Calculated properties

1. Pt2SeSTe2 (space group P3m1): PBE+D3(BJ) energy of mixing from PtSTe and PtSeTe in the P-3m1 structure 2.202 meV/atom
2. Pt6SeS5Te6 (space group P31m): rev-vdW-DF2 (remark: doubtful: it includes the strain energy of another functional's geometry) energy of mixing from PtSTe and PtSeTe in the P-3m1 structure 1.360 meV/atom